First-principles data

| Compound | Space group | Case | Theory | Result |
|---|---|---|---|---|
| (100)-oriented AlPt₂ surface | Pnma, No. 62 | 10.8 Å film | DFT-PBEsol | work function Φ 4.7 eV |
| BaSrIr2O6 | P3m1 | - | MACE-MPA-0 (machine-learned potential) | atomic volume 15 Å^3/atom |